Computed values

According to rMS-RPBEl, a Mg substitutional on Cu in infinite-layer CaCuO2 (x_Mg = 25%) has an electronic DOS in a window of about ±0.4 eV centered on the Fermi energy of 0.148 states/eV per atom.
According to PBEsol, a Hf substitutional on Sr in CoGa5Sr [P4/mmm] (1 out of 4) has an electronic DOS in a window of about ±0.4 eV centered on the Fermi energy of 0.349 states/eV per atom.
According to r2SCAN+rVV10, a Cu substitutional on Pt (site 2 of 4) in CaPt8Y3 [P3m1] (1 out of 24) has an electronic DOS in a window of about ±0.4 eV centered on the Fermi energy of 0.560 states/eV per atom.
At the r2SCAN+D3(BJ) level, Ir2O2F3 [C2/c] shows an electronic DOS in a window of about ±0.4 eV centered on the Fermi energy of 0.409 states/eV per atom.
According to LDA, Ga3InMg4Sr2 [P-4m2] has an electronic DOS in a window of about ±0.4 eV centered on the Fermi energy of 0.519 states/eV per atom.
At the r2SCAN+D3(BJ) level, SnW2MoS8 [Pmm2] shows an electronic DOS in a window of about ±0.4 eV centered on the Fermi energy of 0.187 states/eV per atom.
At the HSE06 level, CoHfInIr [Imm2] shows an electronic DOS in a window of about ±0.4 eV centered on the Fermi energy of 0.281 states/eV per atom, a near-EF spin polarization of 58.39 % and a largest local spin magnetic moment μ_spin of 1.662 μ_B.
At the optB88-vdW level, Hf5MoSi4 [P4/m] shows an electronic DOS in a window of about ±0.4 eV centered on the Fermi energy of 0.475 states/eV per atom.
According to TM, A15 Nb3Pt [Pm-3n] has an electronic DOS in a window of about ±0.4 eV centered on the Fermi energy of 1.113 states/eV per atom.
According to SOGGA, a neutral Sn-on-Rh antisite in Rh3Sn [P63/mmc] (24-atom cell) has an electronic DOS in a window of about ±0.4 eV centered on the Fermi energy of 0.831 states/eV per atom.
At the OFR2 level, a neutral Sb vacancy in AuSnSb [P3m1] (27-atom cell) shows an electronic DOS in a window of about ±0.4 eV centered on the Fermi energy of 0.493 states/eV per atom.
According to HISS, a W substitutional on Ta (site 4 of 5) in MoTa7 [Pmmm] (1 out of 28) has an electronic DOS in a window of about ±0.4 eV centered on the Fermi energy of 0.840 states/eV per atom.
At the r2SCAN level, an In substitutional on Al in AlCu4Ge3Y2 [P-4m2] (1 out of 4) shows an electronic DOS in a window of about ±0.4 eV centered on the Fermi energy of 0.307 states/eV per atom.
According to AM05, a Zn substitutional on Ge (next to 3 Hf and 6 Rh) in GeHfRh [P31m] (1 out of 9) has an electronic DOS in a window of about ±0.4 eV centered on the Fermi energy of 0.576 states/eV per atom.
According to OFR2, C4MoNTi4 [R-3m] has an electronic DOS in a window of about ±0.4 eV centered on the Fermi energy of 0.338 states/eV per atom.
According to MS-PBEl, a Ni substitutional on Si in η-Fe5Si3 (1 out of 12) has an electronic DOS in a window of about ±0.4 eV centered on the Fermi energy of 0.567 states/eV per atom, a near-EF spin polarization of -44.33 %, a total magnetization of the cell of 39.15 μ_B and a largest local spin magnetic moment μ_spin of 2.712 μ_B.
According to PBEsol, Al6Co2Ni3Rh [Amm2] has an electronic DOS in a window of about ±0.4 eV centered on the Fermi energy of 0.506 states/eV per atom.
According to HISS, SrAu2In [R-3m] has an electronic DOS in a window of about ±0.4 eV centered on the Fermi energy of 0.371 states/eV per atom.
According to r2SCAN, a neutral Mg vacancy defect in InLa2MgN [P4/mmm] (30-atom supercell) has an electronic DOS in a window of about ±0.4 eV centered on the Fermi energy of 0.482 states/eV per atom.
At the PBEsol level, Br substituting for S in CrAg3S4 [I-42m] (1 in 16) shows an electronic DOS in a window of about ±0.4 eV centered on the Fermi energy of 0.312 states/eV per atom, a near-EF spin polarization of 77.56 %, a total magnetization of the cell of 5 μ_B and a largest local spin magnetic moment μ_spin of 1.582 μ_B.
At the HSE12 level, CaPd3Si2 [Imm2] shows an electronic DOS in a window of about ±0.4 eV centered on the Fermi energy of 0.259 states/eV per atom.
According to r2SCAN+SOC, LaN2Sm [P4/mmm] (remark: doubtful: the cells may be in different spin or electronic states, so their differences needn't come from the stated change) has an electronic DOS in a window of about ±0.4 eV centered on the Fermi energy of 0.596 states/eV per atom.
At the HSEsol level, a neutral In vacancy defect (next to 3 N and 1 P) in Al2In4N3P3 [Cm] (36-atom supercell) shows an electronic DOS in a window of about ±0.4 eV centered on the Fermi energy of 0.184 states/eV per atom.
At the PBEsol level, a neutral Zn vacancy (next to 6 Sc, 3 Zn and 2 Zr) in Sc2Zr3Zn2 [R3m] (28-atom cell) shows an electronic DOS in a window of about ±0.4 eV centered on the Fermi energy of 0.872 states/eV per atom.